DFT results

* PbZrO$_{3}$ (Pnma, No. 62), +3% uniaxial deformation along [010]: DFT (PBE) (remark: doubtful) m$_{h}$* (harmonic average over directions) 0.894 m_0
* La$_{2}$LuTaO$_{7}$ (Cmmm, No. 65): SCAN (remark: doubtful) m$_{h}$* (harmonic average over directions) 1.466 m_0